PBE run on half-Heusler lanthanum platinum bismuthide finished: volume = 28.2 A^3/atom
PBE run on Mg3Al2N4 (space group C2/c), +1.5% uniaxial strain along [001] finished: volume = 11.2 A^3/atom
r2SCAN run on Ta2MoCd (space group Fm-3m) finished: volume = 17.7 A^3/atom
SevenNet-l3i5+D3(BJ) (machine-learned potential) run on ScCu2GaO4 (space group C2/m) finished: volume = 11.9 A^3/atom